Task: estimate the DFT-r2SCAN result for Rb2P3N3 [Fmmm] (remark: doubtful: two programs disagree under PBEsol).
Answer: energy of mixing ΔE_mix (reference states: RbN3 and RbP3, both in space group I4/mcm) 137.4 meV per atom